Simulation summary

[DLPNO-CCSD(T)/CBS//B3LYP-D4 plus ωB97M-V/SMD solvation] acid hydrolysis of the Si–N bond in the silicon nitride cluster model Si(NH2)2(OH)-NHSiH3 by H3O⁺ in aqueous solution, 3 extra explicit H2O, [etchant] = 1 M, associative alternative to the lowest pathway found (remark: this method missed its lab check; ωB97M-V's Si-N barriers are far below those from measured etch rates): Gibbs energy barrier at 25 °C (largest rise from the reactants or any minimum reached first) = 84.0 kJ/mol
[r²SCAN-D4/SMD//B3LYP-D4] aqueous-phase scission of the germanium–oxygen bond in GeCl3-OGeH3 (a molecular model for GeO2) by HCl, associative alternative to the most favorable pathway found, 1 M etchant as a preformed complex, 3 added explicit waters (remark: this method missed its lab check): Gibbs energy barrier at 25 °C (largest rise from the reactants or any minimum reached first) = 55.2 kJ/mol
[ωB97M-V/SMD//B3LYP-D4] Si–O bond cleavage in Si(OH)3-OSn(OH)3 (tin silicate cluster model) by HF in aqueous solution, 3 extra explicit H2O, [etchant] = 1 M, associative alternative to the lowest pathway found (remark: this method missed its lab check; the metal has fewer neighbors than in many solids, so may react far more easily than its film; the metal may hold too few waters; forms with a further bridge, which can be much lower, were left out): Gibbs energy barrier at 25 °C (largest rise from the reactants or any minimum reached first) = 64.0 kJ/mol
[r²SCAN-D4/SMD//B3LYP-D4] the aqueous cleavage of the Hf-O bond of Hf(OH)3-OSi(OH)3 (a cluster model of a silicate of Hf) by HF with H3O⁺, 3 further explicit waters, etchant at 1 mol/L, its parts already together, a path on which the metal first binds the new group (remark: this method missed its lab check; the metal has fewer neighbors than in many solids, so may react far more easily than its film; the metal may hold too few waters; ωB97M-V's barriers on metals are below measured ones; forms with a further bridge, which can be much lower, were left out): Gibbs energy barrier at 25 °C (largest rise from the reactants or any minimum reached first) = 60.1 kJ/mol, log10 of the Eyring rate per bond in s⁻¹ (25 °C, 1 mol/L of preassociated etchant) = 2.3
[ωB97M-V/SMD//B3LYP-D4] aqueous oxidation of the Si-Si bond of SiH-Si across the dimer of a nine-atom cage cut from Si(100) and capped with H (a cluster model of silicon) by H2O2, 3 more waters included explicitly, 1 mol dm⁻³ etchant, oxidation proceeds stepwise (remark: this method missed its lab check): Gibbs energy barrier at 25 °C (largest rise from the reactants or any minimum reached first) = 120.2 kJ/mol, log10 of the Eyring rate per bond in s⁻¹ (25 °C, 1 mol/L of etchant) = -8.3, log10 of the second-order Eyring rate constant per bond in L mol⁻¹ s⁻¹ (25 °C, dilute limit) = -8.3
[PBE0-D3(BJ)/SMD//B3LYP-D4] HF2⁻ attack on Si(OH)F2-H in water leading to Si–H cleavage, 3 extra explicit H2O, [etchant] = 1 M, associative alternative to the lowest pathway found (remark: this method missed its lab check): Gibbs energy barrier at 25 °C (largest rise from the reactants or any minimum reached first) = 49.2 kJ/mol
[ωB97M-V/C-PCM//B3LYP-D4] the aqueous cleavage of the Si-O bond of Si(OH)3-OB(OH)3⁻ (a cluster model of borosilicate glass) by water (helped by H3PO4), 3 further explicit waters, etchant at 1 mol/L, associative path (remark: this method missed its lab check): Gibbs energy barrier at 25 °C (largest rise from the reactants or any minimum reached first) = 87.5 kJ/mol, log10 of the Eyring rate per bond in s⁻¹ (25 °C, 1 mol/L of etchant) = -2.5
[ωB97M-V/C-PCM//B3LYP-D4] the aqueous cleavage of the Si-O bond of Si(OH)2-O in the ring Si(OH)2O(Si(OH)2O)2 (a cluster model of strained SiO2) by HF2⁻, 3 further explicit waters, etchant at 1 mol/L, an alternative to the lowest path found, associative path (remark: this method missed its lab check; a structure keeps a stray imaginary mode): Gibbs energy barrier at 25 °C (largest rise from the reactants or any minimum reached first) = 49.9 kJ/mol
[LC-ωPBE-D3(BJ)/SMD//B3LYP-D4] aqueous cleavage of the Si-O bond of Si(CH=CH2)(OH)2-OSiH3 (a cluster model of a low-k film or a silane's monolayer) by H3PO4, 3 extra explicit H2O, [etchant] = 1 M, second alternative to the lowest path found, associative (remark: this method missed its lab check): Gibbs energy barrier at 25 °C (largest rise from the reactants or any minimum reached first) = 87.9 kJ/mol
[ωB97M-V/C-PCM//B3LYP-D4] Mo–O bond-breaking reaction with two HF in aqueous etching of MoO3, modeled by the MoO2(OH)-OMoO2OH cluster, 3 more waters included explicitly, 1 mol dm⁻³ etchant with its components already associated, metal first takes up the new ligand (remark: this method missed its lab check; the metal has fewer neighbors than in many solids, so may react far more easily than its film; the metal may hold too few waters; ωB97M-V's barriers on metals are below measured ones; forms with a further bridge, which can be much lower, were left out): Gibbs energy barrier at 25 °C (largest rise from the reactants or any minimum reached first) = 44.3 kJ/mol, log10 of the Eyring rate per bond in s⁻¹ (25 °C, 1 mol/L of preassociated etchant) = 5.0
[ωB97M-V/SMD//B3LYP-D4] the aqueous cleavage of the Si-C bond of Si(OH)3-CH2NH2 (a cluster model of a low-k film, as made or after a plasma) by HF, 3 further explicit waters, etchant at 1 mol/L, associative path (remark: this method missed its lab check): Gibbs energy barrier at 25 °C (largest rise from the reactants or any minimum reached first) = 110.1 kJ/mol, log10 of the Eyring rate per bond in s⁻¹ (25 °C, 1 mol/L of etchant) = -6.5, log10 of the second-order Eyring rate constant per bond in L mol⁻¹ s⁻¹ (25 °C, dilute limit) = -0.7
[ωB97M-V/SMD//B3LYP-D4] aqueous-phase scission of the aluminum–nitrogen bond in Al(OH)2(H2O)-NHAl(OH)2(H2O) (a molecular model for AlN) by HBr, adduct-free direct pathway, 1 M etchant as a preformed complex, 3 added explicit waters (remark: this method missed its lab check; the metal has fewer neighbors than in many solids, so may react far more easily than its film; the metal may hold too few waters; ωB97M-V's barriers on metals are below measured ones; forms with a further bridge, which can be much lower, were left out): Gibbs energy barrier at 25 °C (largest rise from the reactants or any minimum reached first) = 67.9 kJ/mol, log10 of the Eyring rate per bond in s⁻¹ (25 °C, 1 mol/L of preassociated etchant) = 0.9
[ωB97M-V/SMD//B3LYP-D4] breaking of the Si-O bond in a cluster model of SiO2, Si(OH)3-OSiH3, by aqueous H2O2 along a pathway that preserves the latter's O-O bond, 3 extra explicit H2O, [etchant] = 1 M, associative alternative to the lowest pathway found (remark: this method missed its lab check): Gibbs energy barrier at 25 °C (largest rise from the reactants or any minimum reached first) = 96.0 kJ/mol
[LC-ωPBE-D3(BJ)/SMD//B3LYP-D4] aqueous oxidation of the Si-H bond of SiH(SiH3)2-H (a cluster model of silicon) by H2O2 with NH3, 3 additional explicit water molecules, 1 M preassociated etchant, stepwise oxidation (remark: this method missed its lab check): Gibbs energy barrier at 25 °C (largest rise from the reactants or any minimum reached first) = 132.8 kJ/mol, log10 of the Eyring rate per bond in s⁻¹ (25 °C, 1 mol/L of preassociated etchant) = -10.5
[PBE0-D3(BJ)/SMD//B3LYP-D4] aqueous HF + H3O⁺ etch step on SiN_x (cage cluster Si4(NH)6, Si-N bond broken at corner SiH-NH, other corners H-passivated), 3 extra explicit H2O, preassociated etchant at 1 mol/L, alternative to the lowest path found, direct route, no adduct (remark: this method missed its lab check; ωB97M-V's Si-N barriers are far below those from measured etch rates): Gibbs energy barrier at 25 °C (largest rise from the reactants or any minimum reached first) = 4.0 kJ/mol
[ωB97M-V/SMD//B3LYP-D4] aqueous cleavage of the Sb-O bond of Sb(OH)2-OSb(OH)2 (a cluster model of the native oxide of a III-V compound of Sb) by HCl, with 3 extra water molecules treated explicitly, 1 mol L⁻¹ preassembled etchant, via an associative pathway (remark: this method missed its lab check): Gibbs energy barrier at 25 °C (largest rise from the reactants or any minimum reached first, even off the path) = 27.7 kJ/mol, log10 of the Eyring rate per bond in s⁻¹ (25 °C, 1 mol/L of preassociated etchant) = 7.9
[LC-ωPBE-D3(BJ)/SMD//B3LYP-D4] the aqueous cleavage of the Ge-O bond of GeCl3-OGeH3 (a cluster model of GeO2) by F⁻, 3 further explicit waters, etchant at 1 mol/L, associative path (remark: this method missed its lab check; rough, as its top isn't a saddle): Gibbs energy barrier at 25 °C (largest rise from the reactants or any minimum reached first) = 44.2 kJ/mol, log10 of the Eyring rate per bond in s⁻¹ (25 °C, 1 mol/L of etchant) = 5.1
[DLPNO-CCSD(T)/CBS//B3LYP-D4 plus ωB97M-V/SMD solvation] the aqueous cleavage of the Si-Si bond of Si(SiH3)(OH)2-SiH3 (a cluster model of silicon) by HF, 3 further explicit waters, etchant at 1 mol/L, associative path (remark: this method missed its lab check): Gibbs energy barrier at 25 °C (largest rise from the reactants or any minimum reached first) = 82.8 kJ/mol, log10 of the Eyring rate per bond in s⁻¹ (25 °C, 1 mol/L of etchant) = -1.7
[ωB97M-V/SMD//B3LYP-D4] reaction SiH2(SiH3)-SiH3 + HF (Si-Si cleavage, aqueous, Si cluster model), no further explicit waters, etchant at 1 mol/L, direct path with no adduct (remark: this method missed its lab check): Gibbs energy barrier at 25 °C (largest rise from the reactants or any minimum reached first) = 187.7 kJ/mol, log10 of the Eyring rate per bond in s⁻¹ (25 °C, 1 mol/L of etchant) = -20.1, log10 of the second-order Eyring rate constant per bond in L mol⁻¹ s⁻¹ (25 °C, dilute limit) = -20.1
[PBE0-D3(BJ)/SMD//B3LYP-D4] the aqueous cleavage of the Si-O bond of Si(OH)3-OSiH3 (a cluster model of SiO2) by water (helped by acetic acid), 3 further explicit waters, etchant at 1 mol/L, associative path (remark: this method missed its lab check): Gibbs energy barrier at 25 °C (largest rise from the reactants or any minimum reached first) = 76.8 kJ/mol, log10 of the Eyring rate per bond in s⁻¹ (25 °C, 1 mol/L of etchant) = -0.7
[ωB97M-V/SMD//B3LYP-D4] aqueous-phase scission of the indium–arsenic bond in In(OH)2(H2O)-AsH2 (a molecular model for InAs) by H2SO4, 3 more waters included explicitly, 1 mol dm⁻³ etchant with its components already associated, metal first takes up the new ligand (remark: this method missed its lab check; the metal has fewer neighbors than in many solids, so may react far more easily than its film; the metal may hold too few waters; ωB97M-V's barriers on metals are below measured ones): Gibbs energy barrier at 25 °C (largest rise from the reactants or any minimum reached first) = 94.6 kJ/mol, log10 of the Eyring rate per bond in s⁻¹ (25 °C, 1 mol/L of preassociated etchant) = -3.8
[DLPNO-CCSD(T)/CBS//B3LYP-D4 plus ωB97M-V/SMD solvation] the aqueous cleavage of the Si-C bond of Si(OH)2F-CH3 (a cluster model of a low-k organosilicate) by water, 3 further explicit waters, in pure water, an alternative to the lowest path found, associative path (remark: this method missed its lab check): Gibbs energy barrier at 25 °C (largest rise from the reactants or any minimum reached first) = 198.8 kJ/mol
[r²SCAN-D4/SMD//B3LYP-D4] Si(OH)3-OB(OH)2 + F⁻ reaction in water (Si-O cleavage, borosilicate glass cluster model), 3 extra explicit H2O, [etchant] = 1 M, associative pathway (remark: this method missed its lab check): Gibbs energy barrier at 25 °C (largest rise from the reactants or any minimum reached first) = 39.0 kJ/mol, log10 of the Eyring rate per bond in s⁻¹ (25 °C, 1 mol/L of etchant) = 6.0
[ωB97M-V/C-PCM//B3LYP-D4] Si–O bond cleavage in SiF3-OSiH3 (a cluster model of SiO2) by HF2⁻ in aqueous solution, 3 extra explicit H2O, [etchant] = 1 M, associative alternative to the lowest pathway found (remark: this method missed its lab check; rough, as a constrained structure stands in for a saddle): Gibbs energy barrier at 25 °C (largest rise from the reactants or any minimum reached first) = 35.1 kJ/mol
[PBE0-D3(BJ)/SMD//B3LYP-D4] aqueous reaction of HF with the Ga-silicate model cluster [Ga(OH)3-OSi(OH)3]⁻ to break the Ga-O bond, 3 extra explicit H2O, [etchant] = 1 M, incoming ligand coordinates to the metal first (remark: this method missed its lab check; the metal has fewer neighbors than in many solids, so may react far more easily than its film; the metal may hold too few waters; ωB97M-V's barriers on metals are below measured ones; forms with a further bridge, which can be much lower, were left out): Gibbs energy barrier at 25 °C (largest rise from the reactants or any minimum reached first) = 56.2 kJ/mol, log10 of the Eyring rate per bond in s⁻¹ (25 °C, 1 mol/L of etchant) = 3.0
[LC-ωPBE-D3(BJ)/SMD//B3LYP-D4] the aqueous cleavage of the Si-O bond of Si(OH)3-OSiH3 (a cluster model of SiO2) by OH⁻ with N(CH3)4⁺, 3 further explicit waters, etchant at 1 mol/L, its parts already together, associative path (remark: this method missed its lab check): Gibbs energy barrier at 25 °C (largest rise from the reactants or any minimum reached first) = 57.4 kJ/mol, log10 of the Eyring rate per bond in s⁻¹ (25 °C, 1 mol/L of preassociated etchant) = 2.7
[ωB97M-V/C-PCM//B3LYP-D4] aqueous cleavage of the Si-O bond of Si(OSiH3)(OH)2-OSiH3 (a cluster model of SiO2) by water (helped by NH4⁺), 3 extra explicit H2O, [etchant] = 1 M, associative pathway (remark: this method missed its lab check): Gibbs energy barrier at 25 °C (largest rise from the reactants or any minimum reached first) = 104.8 kJ/mol, log10 of the Eyring rate per bond in s⁻¹ (25 °C, 1 mol/L of etchant) = -5.6
[ωB97M-V/SMD//B3LYP-D4] Si–N bond-breaking reaction of Si(OH)3-N(SiH3)2 (a cluster representing silicon nitride) with F⁻ and NH4⁺ in water, with 3 extra water molecules treated explicitly, 1 mol L⁻¹ preassembled etchant, via an associative pathway (remark: this method missed its lab check; ωB97M-V's Si-N barriers are far below those from measured etch rates): Gibbs energy barrier at 25 °C (largest rise from the reactants or any minimum reached first) = 56.8 kJ/mol, log10 of the Eyring rate per bond in s⁻¹ (25 °C, 1 mol/L of preassociated etchant) = 2.8
[DLPNO-CCSD(T)/CBS//B3LYP-D4 plus ωB97M-V/SMD solvation] aqueous cleavage of the Si-C bond of Si(OH)3-CH=CH2 (a cluster model of a low-k film, as made or after a plasma) by water, +3 explicit H2O, pure H2O, direct, no adduct, not the lowest path found (remark: this method missed its lab check): Gibbs energy barrier at 25 °C (largest rise from the reactants or any minimum reached first) = 186.0 kJ/mol
[PBE0-D3(BJ)/SMD//B3LYP-D4] the aqueous cleavage of the Si-N bond of Si(OSiH3)3-NHSiH3 (a cluster model of silicon oxynitride) by HF2⁻, 3 further explicit waters, etchant at 1 mol/L, associative path (remark: this method missed its lab check; ωB97M-V's Si-N barriers are far below those from measured etch rates): Gibbs energy barrier at 25 °C (largest rise from the reactants or any minimum reached first) = 54.5 kJ/mol, log10 of the Eyring rate per bond in s⁻¹ (25 °C, 1 mol/L of etchant) = 3.3
[ωB97M-V/C-PCM//B3LYP-D4] aqueous oxidation of the Si-Si bond of Si(GeH3)2(OH)-SiH3 (a cluster model of SiGe) by peracetic acid, 3 more waters included explicitly, 1 mol dm⁻³ etchant, oxidation proceeds stepwise (remark: this method missed its lab check): Gibbs energy barrier at 25 °C (largest rise from the reactants or any minimum reached first) = 102.3 kJ/mol, log10 of the Eyring rate per bond in s⁻¹ (25 °C, 1 mol/L of etchant) = -5.1
[ωB97M-V/C-PCM//B3LYP-D4] aqueous cleavage of the Ge-Ge bond of GeH2(GeH3)-GeH3 (a cluster model of germanium) by HO2⁻ (keeping its O-O bond), direct reaction in 1 M etchant without forming an adduct, 3 extra explicit solvent waters (remark: this method missed its lab check; ωB97M-V's barriers for Ge and SiGe are far above those from measured etch rates): Gibbs energy barrier at 25 °C (largest rise from the reactants or any minimum reached first) = 99.4 kJ/mol, log10 of the Eyring rate per bond in s⁻¹ (25 °C, 1 mol/L of etchant) = -4.6